Simulation summary

Compound	System	Theory	Remark	Hirshfeld moment of Ir [μB]	Net spin moment [μB]
lone Ir atom on free-standing defective graphene with a two-atom vacancy	at the saddle point for penetration through the sheet	r2SCAN+rVV10	the spin state depends on the k-mesh	0.00	0
lone iridium atom on a free-standing one-layer 1T-ZrS2 membrane with two S vacancies, one in each face and as near each other as possible	at the saddle point for penetration through the sheet	r2SCAN+rVV10	the spin state depends on the k-mesh	0.00	1
one Ir atom on free-standing monolayer 1T-HfSe2 with one Se vacancy in the upper face	where it lands from below	r2SCAN+rVV10	the spin state depends on the k-mesh	0.03	1
one Ir atom on free-standing monolayer 1H-MoS2 with a 21.8° tilt boundary of pentagons and heptagons, with S-S bonds	at the transition state for passing through	r2SCAN+rVV10	the spin state depends on the k-mesh; the path didn't fully converge	0.12	3